Q: What does PBE give for ZrTa₂NbN₄ (Cmmm) (at p = 1.5 GPa)?
A: The density of states within about 0.2 eV of the Fermi level is 0.387 states/eV per atom.

Task: estimate the RPBE result for PtCo₃SiS₂ (R3̄m) (at p = 10 GPa).
Answer: density of states within about 0.2 eV of the Fermi level 0.851 states/eV per atom, spin polarisation near the Fermi level 13.84 % and largest spin moment on one atom 0.506 μB

Q: What does WC give for CoCuSbP (P3m1) ((112̄0) biaxial strain, ε = +2%)?
A: The density of states within about 0.2 eV of the Fermi level is 0.545 states/eV per atom and the mean Fermi velocity is 4.912 10⁵ m/s.

Q: What does PBE give for TaWCP (P3m1)?
A: The density of states within about 0.2 eV of the Fermi level is 0.923 states/eV per atom and the mean Fermi velocity is 2.677 10⁵ m/s.

Q: What does PBE give for Ca2FeMoBi4 (P-4m2) (at 1.5 GPa)?
A: The density of states within about 0.2 eV of the Fermi level is 0.612 states/eV per atom, the spin polarisation near the Fermi level is -16.63 % and the largest spin moment on one atom is 2.452 μB.

Task: estimate the LAK result for Ta4BC (I422) (+4.5% shear strain between [001] and [100]).
Answer: density of states within about 0.2 eV of the Fermi level 0.420 states/eV per atom

Q: What does PBEsol give for AuInO₂ (R3̄m) (constrained to the AgInO₂ lattice)?
A: The density of states within about 0.2 eV of the Fermi level is 0.186 states/eV per atom, the mean Fermi velocity is 2.057 10⁵ m/s, the shear modulus (Hill average) is 36.53 GPa, the Young's modulus (Hill average) is 100.4 GPa, the elastic constant C11 is 170.6 GPa and the elastic constant C12 is 81.69 GPa.

Task: estimate the PBEsol result for ZrTiN₂ (P6̄m2) (initial space group P6̄m2).
Answer: density of states within about 0.2 eV of the Fermi level 0.279 states/eV per atom